Calculated properties

hexagonal K2UF6 (space group P-62m) by HISS -> calculated E_gap 5.3 eV